## β-Ga2O3 [C2/m], Ta on Ga's site, on the Ga site with 6 O neighbours at a mean 2.00 Å, net spin 0 μB at charge +2 and 1 μB at charge +1
r²SCAN results
remark: one charge would lose its carrier to a band; the host also self-traps holes; such energies were too low in their lab check
vertical emission energy for radiative hole capture at charge state +1: 2.11 eV

## a-In-Ga-O (cation ratio In:Ga = 1:5), O atom (bonded to 3 Ga; 3.13 Å from the defect) at an O vacancy holding one H (charge -1; as H on metal; the missing O was bonded to 3 Ga; nearest metals Ga at 1.8 Å, Ga at 1.8 Å, Ga at 2.6 Å, Ga at 3.4 Å and Ga at 3.5 Å)
r²SCAN results
remark: such values missed their lab check; a learned potential made the glass; metals trap two of the electrons, and in HSE06 such forms are almost never as stable as charge +1; includes a lasting rearrangement of the glass
C_Q (e²qQ/h) of ¹⁷O: 6.31 MHz
quadrupolar asymmetry: 0.12

## amorphous In-Ga-Zn oxide (In:Ga:Zn = 1:4:1), O atom (bonded to 1 In, 1 Ga and 1 Zn; 3.39 Å from the defect) at an O vacancy (charge +2; the missing O was bonded to 3 Ga; nearest metals Ga at 1.7 Å, Ga at 2.3 Å, Ga at 2.3 Å, Ga at 3.4 Å and Ga at 3.6 Å)
r²SCAN results
remark: not checked against measurements; a learned potential made the glass; without the cell's charged background, about 0.2 eV higher per unit of positive charge; with the core hole its sign may differ
initial-state contribution to the O 1s binding energy shift from the average over O atoms in the defect-free film: -0.24 eV
initial-state O 1s core-level shift (CLS) from the same atom's binding energy in the pristine structure: 0.03 eV

## aqueous Ge-O scission with the HF/H₃O⁺ pair as the etchant (Ge(SiH₃)₃-OH cluster for SiGe), 3 more waters included explicitly, 1 mol dm⁻³ etchant with its components already associated, proceeds associatively
ωB97M-V/SMD//B3LYP-D4 results
remark: this method missed its lab check; no saddle was found, so a constrained structure stands in for it
G_rel of the Ge–F bond-forming, H-transfer transition state TS1 (25 °C, zero at separated reactants): 27.6 kJ mol⁻¹

## bulk ZnSe (F-43m) in which P substitutes for 6.25% of the Se (N_P = 1.4×10²¹ cm⁻³), neutral dopants on a regular lattice, r2SCAN cell of the dopant-free crystal, SOC off
r²SCAN results
remark: not checked against measurements
free-hole-to-acceptor ratio p/N_A: 1

## zinc-blende ZnS(110), with one H2S for each top Zn, a third of them split into SH and H, band of the S-H stretch of weakly hydrogen-bonded SH bonded to three Zn (one mode per cell) at the reacting site before the step S-H* + HfCl4 → S-HfCl3* + HCl, 1.2 nm² cell
r²SCAN+rVV10 results
remark: rough for a hydrogen-bonded group
anharmonic wavenumber ν̃_anh (Morse approximation): 2427 cm⁻¹

## SiH₂I₂* dissociation to SiHI₂* + H* on the Co/Si termination of CoSi(100), Cp-precovered at 1.9 nm⁻², simulation cell of 1.56 nm² in the surface plane
rev-vdW-DF2 results
remark: this method missed its lab check on clean surfaces' barriers; the clean surface's cell may differ in width; the clean surface's value is doubtful
ΔΔE_TS (covered − clean, each vs. gas phase): -0.20 eV

## gallium-doped Hf₀.₅Zr₀.₅O₂, antipolar orthorhombic phase (Pbca), 12.5% of cation sites doped, 3.12% of oxygen sites vacant as compensation, in-plane lattice fixed to the polar phase's (111) plane at 0% biaxial strain, most stable orientation of this phase, one Hf₁₄Zr₁₄Ga₄O₆₂ special quasirandom structure
GGA-PBEsol results
remark: not checked against measurements
pseudocubic lattice parameter, shortest axis: 4.995 Å
intermediate pseudocubic lattice constant: 5.051 Å
longest cell edge in the pseudocubic setting: 5.223 Å